Calculated properties

an O vacancy with 2 N in place of 2 O beside it near the interface of amorphous SiO2 on amorphous InGaZnO4 (model 2), 1.3 Å into the amorphous InGaZnO4 from interface 2 by TASK (remark: one site in one model; a metastable level in HSE06; the glass itself may hold the carrier; a nearby site is lower; a lower state of another sort isn't counted; the defect moves or rebonds away from this site; includes a wider rearrangement of the stack; the same calculation in HSE06 missed its lab check) -> E(+3/+2) − E_V, with E_V of amorphous InGaZnO4 1.98 eV
bare Ru(0001) surface, band of the C-C stretch of CH bonded to two C and two Ru (mixed with the bend of CH bonded to two C and Ru; the higher in wavenumber of 2 such; one mode per cell) at the reacting site after the step RuCp2 → C10H9Ru* + H* (RuCp2 dissociates at a C-H bond of a ring), 1.0 nm² cell by rev-vdW-DF2 (remark: the product may have lower forms) -> mean bond length ⟨r⟩ of the stretching bonds 1.506 Å
clean (110) surface of InP, recoil ejection of P from the surface, kick 25° from the outward normal at a random open azimuth to the P atom, which has 3 P-In bonds to the surface and lies 0.01 Å below the highest atom, 1.47 nm² cell at 0 K, one trajectory after a recoil of 7.278 eV by r2SCAN molecular dynamics -> displacement of P along the outward surface normal after 109.46 fs 3.51 Å
cleavage of the Ge–O bond by HF in water for the GeF3-OSiH3 cluster model of oxidized SiGe, 3 further explicit waters, etchant at 1 mol/L, associative path by ωB97M-V/SMD//B3LYP-D4 (remark: this method missed its lab check) -> electronic energy of the first intermediate (adduct) relative to the separated reactants -94.6 kJ/mol, SCF energy of TS2 relative to the separated reactants, Ge-O bond making with H transfer -81.3 kJ/mol
fluorinated (-111) facet of m-ZrO2 carrying 18.0 F per square nanometre, ligand transfer F* + BBr3 → Br* + BFBr2, which hands Br to a top Zr atom (originally bonded to 5 F and 3 O), 1.33 nm² cell by transition-state theory on HSE06-D3(BJ)//r2SCAN+rVV10 (remark: r2SCAN+rVV10 missed its lab check on barriers; a higher saddle may lie on the way; the starting site has a lower form; the surface is metastable, as it has a lower form) -> log10 r (r in s⁻¹ per free site) from the gas phase at 1 Torr, 150 °C 1.9, log10 r (r in s⁻¹ per free site) from the gas phase at 1 Torr, 250 °C 1.7, log10 r (r in s⁻¹ per free site) from the gas phase at 1 Torr, 350 °C 1.6, log10 of the rate coefficient in s⁻¹ for crossing the activation barrier from the adsorbed state, 150 °C 6.6, log10 of the rate coefficient in s⁻¹ for crossing the activation barrier from the adsorbed state, 250 °C 7.6, log10 of the rate coefficient in s⁻¹ for crossing the activation barrier from the adsorbed state, 350 °C 8.4
4-cation-layer rutile (P42/mnm) SnO2(110) slab in vacuum, 2×1 cell, with 1 × (O replaced by 2 Cl) on each face per 43 Å² cell by PBEsol on r2SCAN+rVV10 geometries (remark: not checked against measurements) -> surface energy (mean of both faces, relative to the crystal and free HCl and H2O at 0 K) 0.40 J m⁻², E_rel (ref. bulk P42/mnm rutile + free HCl + free H2O, T = 0 K) 134.1 meV per cation, energy of the exchange reaction between the bare film and HCl, evolving H2O, per O replaced by 2 Cl (negative if exothermic) -1.976 eV, absolute vacuum-level difference between the two surfaces 0.00 eV
cubic dysprosium oxide, Er substituting for Dy (Er(Dy)), on the 8a site with 6 O neighbours at a mean 2.28 Å, with the pure elements as reservoirs by r2SCAN with HSE06 band edges (remark: the guest's 4f shell is frozen; not checked against measurements) -> formation energy with the Fermi level at midgap -0.11 eV, energetically most favorable charge state, Fermi level halfway between VBM and CBM 0.00 e
SiMe2(NMe2)2 adsorbed on amorphous Al2O3 with 7.2 F per nm², coverage 0.90 per nm², intact by ωB97M-V//r2SCAN+rVV10 (remark: not checked against measurements; one small patch, and a learned potential made the glass; the surface is metastable, as it has a lower form) -> adsorption energy (negative if bound) -2.20 eV
monoclinic gallium oxide, S-Zn pair (S(O)–Zn(Ga)), charge 0, spin 1/2, on the Ga site with 4 O at a mean 1.84 Å and the O site with 3 Ga at a mean 1.91 Å, about Cs symmetry, nucleus: O with 3 Ga at 1.84 to 1.94 Å, 3.08 Å from the atom with the most spin, mean of 2 alike by r2SCAN on HSE06 geometries (remark: this charge is never the stable one; in a test radical the isotropic part was over 25% off the all-electron value) -> a_iso(¹⁷O) -5.48 MHz, A_dip(¹⁷O) (A∥ = A_iso + 2A_dip) -3.52 MHz
rhenium in No. 194, freestanding [0001]-oriented nanowire, 1 nm in diameter,, 24 atoms per repeat, 300 K, current along the wire, by projection on atomic spheres by DFT-r2SCAN -> fraction of the ballistic conductance carried by undercoordinated atoms 81.0 %
Ir in Fm-3m, (111) cleavage through a layer of substitutional Bi on Ir sites, 3.91 Bi per nm² or 1 per 4 primitive cells of the plane, neutral cell, cut between atomic planes 2.22 Å apart, with Bi in the crystal before cleaving by DFT-r2SCAN -> q_Bader(Bi) 1.05 e, nearest Bi–Ir separation 2.718 Å, dilation normal to the plane of the sheet 0.20 Å
wurtzite aluminum nitride, O-Zr pair (O(N)–Zr(Al)), charge -1, spin 1/2, about Cs symmetry, nucleus: Al with 4 N at 1.87 to 1.89 Å, 2.95 Å from the atom with the most spin, mean of 2 alike by DFT-HSE06 -> N↑ − N↓ in the atom's Voronoi cell 0.030 electrons, site-projected net spin of s character (PAW sphere) 0.001 electrons, site-projected net spin of p character (PAW sphere) 0.001 electrons, d-orbital spin population in the atom's PAW sphere 0.006 electrons
the gas-phase reaction AlH3(py) → AlH3 + pyridine, py: pyridine by a collision-limit estimate on ωB97M-V//PBE0-D3(BJ) (remark: not checked against measurements) -> upper-limit estimate of log10(k_∞ / s⁻¹) at T = 200 °C 3.4, upper-limit estimate of log10(k_∞ / s⁻¹) at T = 300 °C 5.8, upper-limit estimate of log10(k_∞ / s⁻¹) at T = 400 °C 7.4
amorphous In-Ga-Zn-O (In:Ga:Zn = 1:2:1), O atom (bonded to 2 Ga and 1 Zn; 3.03 Å from the defect) at an O vacancy holding one H (charge +1; as H on metal; the missing O was bonded to 1 In, 1 Ga and 1 Zn; nearest metals Zn at 2.0 Å, Ga at 2.0 Å, In at 2.9 Å, Ga at 3.1 Å and Ga at 3.2 Å) by DFT-r2SCAN (remark: not checked against measurements; a learned potential made the glass; without the cell's charged background, about 0.2 eV higher per unit of positive charge; with the core hole its sign may differ) -> initial-state O 1s core-level binding energy shift relative to the O average in the defect-free film 0.28 eV, initial-state O 1s core-level binding energy shift relative to the same atom in the defect-free structure 0.13 eV
non-crystalline In2O3, In atom (bonded to 6 O; 2.89 Å from the defect) at interstitial H (charge -1; as a hydroxyl; nearest metals In at 2.5 Å, In at 2.6 Å, In at 2.8 Å, In at 2.9 Å and In at 3.0 Å) by DFT-r2SCAN (remark: such values missed their lab check, which had only other elements; a learned potential made the glass; it may ionize in a larger cell; metals trap two of the electrons, and in HSE06 such forms are almost never as stable as charge +1; includes a lasting rearrangement of the glass) -> ¹¹⁵In quadrupolar coupling constant C_Q -109 MHz, EFG asymmetry parameter η 0.54
homogeneous gas-phase protolytic reaction between SiCl(CH3)3 and HBr producing SiBr(CH3)3 and HCl by ωB97M-V//ωB97X-D3(BJ) -> Eckart-barrier tunneling enhancement factor at the highest saddle point at 100 °C 1.1, Eckart-barrier tunneling enhancement factor at the highest saddle point at 200 °C 1, Eckart-barrier tunneling enhancement factor at the highest saddle point at 300 °C 1, Eckart-barrier tunneling enhancement factor at the highest saddle point at 400 °C 1
bare Rh(111), ordered monolayer of the phosphonic acid C12H11O3P (R-PO(OH)2 → RPO3H* + ½ H2, R = biphenyl-4-yl), 4.02 molecules per nm², 2 per cell by rev-vdW-DF2 (remark: this kind of calculation missed its lab check; such tilts were far too large) -> mean θ_tilt (tail axis to surface normal) 32 °
Sb on Se's site in free-standing monolayer 1T-SnSe2 by DFT-HSE06 (remark: a shallow level, mostly set by the cell's size; depends on the cell's size; such values missed their lab check) -> trap level E_t − E_v (+/0) 1.17 eV, trap depth E_c − E_t (+/0) 0.35 eV, defect level ε(+1/0) with respect to the vacuum level -5.41 eV
monoclinic HfO2(001)/amorphous SiO2 stack, Hf atom (bonded to 6 O at 1.90 to 2.79 Å; 2.4 Å from the defect's centre; 0.9 Å into the monoclinic HfO2 from the interface) at an O vacancy (charge +2; 2.5 Å into the monoclinic HfO2 from the interface) in a stack by HSE06 ΔSCF (remark: atoms' shifts narrowly missed their lab check; one small model of the interface; the frozen core made Hf's shifts 21% too large in test molecules) -> ΔBE (Hf 4f, same atom, with defect minus without) 0.85 eV
Al7GaN8 in No. 8, Ba substituting for Al (Ba(Al)), an ordered alloy, on the 2a site with 4 N neighbours at a mean 1.90 Å, with the pure elements as reservoirs by r2SCAN with HSE06 band edges (remark: not converged with the cell's size; not checked against measurements) -> formation energy with the Fermi level at midgap 6.71 eV, energetically most favorable charge state, Fermi level halfway between VBM and CBM -1 e
aqueous oxidation of the Ge-H bond of GeH2(GeH3)-H (a cluster model of germanium) by peracetic acid with HF, 3 further explicit waters, etchant at 1 mol/L, its parts already together, one-step oxidation by r2SCAN-D4/SMD//B3LYP-D4 (remark: this method missed its lab check; B3LYP-D4 and ωB97M-V disagree, so the saddle may be misplaced; ωB97M-V's barriers for Ge and SiGe are far above those from measured etch rates) -> Gibbs free energy barrier at 25 °C (largest rise from the reactants or any preceding minimum) 69.5 kJ/mol, log10 of the Eyring rate constant per bond (s⁻¹) at 25 °C and 1 M preassociated etchant 0.6
Si4O5N2/Si(001) stack, O atom (bonded to 2 Si at 1.60 to 1.61 Å with an angle of 142°; 3.5 Å from the defect's centre; 4.2 Å into the amorphous Si4O5N2 from the other interface) at an N dangling bond (backed by two Si) with O in place of the N (charge 0; 3.6 Å into the amorphous Si4O5N2 from the interface) in a stack by r2SCAN ΔSCF on HSE06 geometries (remark: atoms' shifts narrowly missed their lab check; one small model of the interface) -> ΔBE (O 1s, same atom, with defect minus without) -0.12 eV
single fluorine atom on an unsupported h-BN monolayer missing one nitrogen atom, the relaxed defect's two sides differ, and one is called the upper, where it lands from below by HSE06-D3(BJ) on r2SCAN+rVV10 geometries -> calculated band gap at Γ for a periodic sheet of 71 atoms 4.98 eV
4H-silicon carbide, Be-Cl pair (Be(Si)–Cl(C)), on the hexagonal site of C and the quasi-cubic site of Si, net spin 0 μB at charge +1 and 1 μB at charge 0, in a metastable form at charge +1 by r2SCAN + one-dimensional multiphonon theory with HSE06 coupling (remark: depends on the cell's size; the carrier changes its orbital on the way; other routes probably dominate; such values missed their lab check badly, and real capture can be far faster) -> hole trapping cross-section at room temperature, direct multiphonon mechanism, trap charge 0 before capture 6.2e-22 cm²
clean Si(111) 2×2 surface with Si adatoms, reaction GeH3Cl(g) → GeH3* + Cl* (dissociative adsorption; GeH3 goes to the Si rest atom and Cl to the Si adatom) at an adatom and the nearest rest atom (bare Si and bare Si), 1.54 nm² cell by transition-state theory on RPBE//r2SCAN+rVV10 (remark: r2SCAN+rVV10 missed its lab check on barriers) -> log10 r (r in s⁻¹ per free site), from the gas phase at 1 Torr and 400 °C -3.1, log10 r (r in s⁻¹ per free site), from the gas phase at 1 Torr and 600 °C -1.8, log10 r (r in s⁻¹ per free site), from the gas phase at 1 Torr and 800 °C -0.9, log10 r (r in s⁻¹ per free site), from the gas phase at 1 Torr and 1000 °C -0.3
amorphous In-Ga-Zn-O (In:Ga:Zn = 1:4:1), O atom (neighbours Ga at 1.85 Å (which has 4 O), Ga at 1.90 Å (5 O), In at 2.12 Å (6 O); 3.77 Å from the defect) at an O vacancy (charge +2; the missing O was bonded to 2 Ga and 1 Zn; nearest metals Zn at 2.0 Å, Ga at 2.4 Å, Ga at 3.0 Å, Zn at 3.5 Å and In at 3.6 Å) by LAK with a full core hole on r2SCAN geometries (remark: such values missed their lab check; a learned potential made the glass) -> O K-edge onset energy relative to that of the same atom in the defect-free cell -0.71 eV, shift in the center of gravity of the O K-edge absorption relative to the same atom without the defect 0.99 eV
Al(CH3CH(CH2)CH3)Cl* decomposition to Al(CH3CH(CH2)CH3)* + Cl* on the aluminum-terminated (100) surface of NiAl by r2SCAN+rVV10//rev-vdW-DF2 (remark: this method puts whole depositions too far uphill) -> reaction energy with each species adsorbed separately -0.60 eV
amorphous In-Zn oxide (In:Zn = 1:5), Zn atom (neighbours O at 1.97, 1.98 and 2.01 Å; H at 1.58 Å; nearest metal Zn at 2.72 Å; 1.58 Å from the defect) at interstitial H (charge -1; as H on metal; nearest metals Zn at 1.6 Å, Zn at 1.8 Å, Zn at 2.2 Å, Zn at 3.3 Å and Zn at 3.3 Å) by LAK on r2SCAN geometries (remark: such values missed their lab check; a learned potential made the glass; usually not the lowest form at this charge; includes a lasting rearrangement of the glass) -> ⁶⁷Zn quadrupole coupling constant (C_Q) -19.7 MHz, EFG asymmetry parameter η 0.34
surface reaction Si3H8_ad → SiH3SiH2SiH2_ad + H_ad on Si-terminated WSi2(112) (tetragonal phase) in the presence of 14.5 coadsorbed F per nm², 1.24 nm² cell by rev-vdW-DF2 (remark: this method missed its lab check on clean surfaces' barriers; the layer has a lower arrangement that the search missed; the surface itself rearranges; counts from the reactant's rearranged layer; the top may be too high, as its layer is in a higher form than the reactant's; may include a further rebuilding of the surface) -> E_TS relative to the gas-phase reactant 1.27 eV
amorphous In-Ga oxide (In:Ga = 1:2), O atom (bonded to 1 In and 3 Ga; 3.73 Å from the defect) at an O vacancy (charge 0; the missing O was bonded to 3 In and 1 Ga; nearest metals Ga at 1.8 Å, In at 2.0 Å, In at 2.0 Å, In at 2.8 Å and In at 3.6 Å) by DFT-r2SCAN (remark: not checked against measurements; a learned potential made the glass; with the core hole its sign may differ) -> initial-state O 1s core-level binding energy shift relative to the O average in the defect-free film 0.06 eV, initial-state O 1s core-level binding energy shift relative to the same atom in the defect-free structure -0.05 eV
wurtzite ZnO in P63mc, Li on Zn's site next to interstitial Li, in its lowest form at each charge by DFT-r2SCAN (remark: not checked against measurements) -> lowest eigenvalue of the elastic dipole tensor in charge state 0 (positive for lattice expansion) 1.4 eV, P_2 (q = 0), elastic dipole tensor eigenvalue with P_1 ≤ P_2 ≤ P_3 (positive for expansion) 1.9 eV, largest principal value of the elastic dipole tensor in charge state 0 (positive for lattice expansion) 2.9 eV
Si vacancy with added 2 H near the interface of SiO2 on the polar faces of 4H-SiC, 0.7 Å into the 4H-SiC from interface 1, the Si face, (0001), of 4H-SiC against SiO2 by DFT-HSE06 (remark: one site in one model; shallow levels aren't counted; the passivant doesn't stay bonded at the defect; the defect moves or rebonds away from this site; includes a wider rearrangement of the stack; its depth differs with its charge; a broken-symmetry spin state) -> stable charge state at the VBM of 4H-SiC 4 e, equilibrium charge state at E_F = E_C in 4H-SiC -2 e